Formula, Case, Theory, Remark, Added area-specific resistance vs. the undoped boundary [fΩ m²], ASR (area-specific resistance) [fΩ m²], Mean probability of electron backscattering at the interface [%], Areal Landauer conductance [×10¹⁵ S/m²]
Ag_Cu substitutional defect at the θ-CuAl2 (211) twin interface, 1.36 solute atoms per nm², r2SCAN + Landauer transport, this method missed its lab check on pure metals' clean boundaries; may include another fault beside the boundary; may not be converged, -0.003, 0.911, 46.4, 0.5095